Simulation summary

Hf3PbO8 in Immm, no. 71, -1% biaxial strain in the (001) plane / DFT (r2SCAN) / longest Hf bond length in the first coordination shell: 2.085 Å / perpendicular strain ε_⊥ along the (001) normal: 0.401 %